hydroxylated monoclinic HfO2(-111) surface (2.3 terminal OH/nm², 2.3 bridging OH/nm²), Hf atom (in C6H18HfN3; bonded to 3 N, and to 2 O of the surface) of reacted Hf(NMe2)4 (split into C6H18HfN3 (on Hf and O) and C2H7N (with H from the slab, with no bond to the surface)), coverage 0.76 per nm²; HSE06 ΔSCF on r2SCAN+rVV10 geometries (remark: not checked against measurements; other products may be lower; less sure for a transition metal in a compound); Hf 4f7/2 CLS (reference: Hf bonded to 4 N in gas-phase TDMAHf) 0.38 eV
amorphous SiO2 with 4.1 OH per nm², Hf atom (bonded to 4 I, and to 2 O of the surface) of intact adsorbed HfI4, coverage 0.69 per nm²; PBEsol ΔSCF on r2SCAN+rVV10 geometries (remark: not checked against measurements; one small patch, and a learned potential made the glass; the surface is metastable, as it has a lower form; less sure for a transition metal in a compound); Hf 4f7/2 binding energy shift relative to Hf bonded to 4 I in gas-phase HfI4 -1.04 eV